FeGeHf₂ (space group #11) by DFT-r2SCAN (remark: metallic, and in good metals electrons carry most of the heat) → Pugh's ductility index (B/G) 2.19, longitudinal sound velocity v_L 4.39 km/s, S-wave velocity V_S 2.34 km/s, average sound speed v_avg 2.61 km/s, T_D 300 K, lower limit of lattice thermal conductivity 0.75 W/(m K)